crystal, space group, measured, functional, incompressibility [GPa]
TaTiV2Si8, C222, -, PET-OMat-S (machine-learned potential), 167
ordered Zn0.25Cd0.75Te0.5Se0.5, Fmm2, -, PET-MAD-S 1.6 (machine-learned potential), 44
TaCo2Ni, R-3m, -, SevenNet-0 (machine-learned potential), 248
tellurium, Pm-3m, Te (P3121): bulk modulus 23 GPa (298 K), DFT-PBE, 50
Hg2ZnSTe2, Imm2, -, SevenNet-0 (machine-learned potential), 39
Co4Ni2PtCu5, Pmm2, -, EAM (force field), 156
MnFePdNi2Pt3, Amm2, -, MACE-MPA-0 (machine-learned potential), 199
Mg3Al2Cd2, Cm, -, PET-OMat-S (machine-learned potential), 50
sphalerite-type cadmium selenide, -, CdSe (P63mc): bulk modulus 53 GPa, DFT (r2SCAN), 52
ordered CuIn0.5Ga0.5O2, P-3m1, -, DFT-PBEsol, 146
cubic MgRbF3, -, -, PET-MAD-S 1.6+D3(BJ) (machine-learned potential), 77
lanthanum arsenate, I41/amd, -, DFT-PBE, 104